{"formula": "RbNaLiAsCl6", "sg": "R3", "xc": "GGA-PBEsol", "energy of mixing ΔE_mix (reference states: RbLi2AsCl6 and RbNa2AsCl6, both in space group R-3) [meV per atom]": 4.507}